Simulation summary

* MoCrBi4 (C2): PBEsol min. Mo–1NN distance 2.776 Å, longest Mo–neighbour distance in the first coordination sphere 2.811 Å
* ordered W0.5Mo0.5O3 (Imma): r²SCAN (remark: doubtful: two programs disagree under PBEsol) min. Mo–1NN distance 1.719 Å
* SnMoS4 (P21/m): PBE+D3(BJ) min. Mo–1NN distance 2.398 Å, longest Mo–neighbour distance in the first coordination sphere 2.928 Å
* TiMo3N4 (P2/m): r²SCAN min. Mo–1NN distance 2.153 Å, longest Mo–neighbour distance in the first coordination sphere 2.196 Å